rev-vdW-DF2 run on hydroxylated (101) face of α-cristobalite SiO2 with 4.9 OH nm⁻² present as single silanols, band of the Si-O stretch of OH bonded to Si (the higher in wavenumber of 2 such; one mode per cell) at the reacting site after the step Mg-O-H* + Hf(NMe2)4 → Mg-O-Hf(NMe2)3* + HNMe2 (earlier: MgCp2 binds at O-H and loses Cp as CpH, then H2O replaces the grafted group's Cp with OH, releasing CpH), 1.6 nm² cell (remark: the product may have lower forms) finished: ⟨d⟩ of the stretching bonds = 1.619 Å